Os3Sn/Os(0001) slab strained by +0.4% and held at 125 °C | RPBE | energy of adsorption of CO on the surface -1.47 eV